At the PBEsol on HSE06 geometries level, Wᵢ in monoclinic HfO₂ (charge +3, spin 1/2, about C1 symmetry, nucleus: Hf with 7 O at 2.07 to 2.21 Å, 2.85 Å from the atom with the most spin) (remark: hardly checked against measurements for such a metal; the isotropic part lacks core polarization) shows an isotropic ¹⁷⁷Hf hyperfine coupling a of 2.20 MHz and an axial ¹⁷⁷Hf hyperfine coupling b (A∥ = a + 2b) of 4.64 MHz.